VHf2TaC4 (R-3m, No. 166) by r2SCAN+SOC → density of states within about 0.2 eV of the Fermi level 0.311 states/eV per atom
Ca2Rh3As (R-3m, No. 166), Ag dopant on a Rh site, 1 in 12 by r2SCAN → density of states within about 0.4 eV of the Fermi level 0.463 states/eV per atom
Mg2Ga2S5 (P-3m1) by HSE06+D3 → theoretical smallest direct gap 2.442 eV, hole mass (harmonic mean over directions) 0.815 m_e
W3Si5Ge (C2, No. 5) by r2SCAN → mean distance from Si to its 10 nearest neighbours 2.630 Å, mean distance from Ge to its 10 nearest neighbours 2.644 Å
Pt3Pd7 (C2/m) by EAM (force field) → bulk modulus 247 GPa
Ca3V2O8 (C2/m, No. 12), Te dopant on a Ca site (site 2 of 2), 1 in 12 by DSH (remark: doubtful: differences from other cells or methods may come from unequal k-meshes, smearings or other settings) → largest spin moment on one atom 0.406 μB
Si3CGe2 (P3m1, No. 156) by LDA (remark: doubtful: it includes the strain energy of another functional's geometry) → formation energy 0.34 eV/atom
orthorhombic CuGeO3, Ag dopant on a Ge site, 1 in 8 by rev-vdW-DF2+U (remark: not the ground state) → net spin moment of the cell 5 μB, largest spin moment on one atom 0.688 μB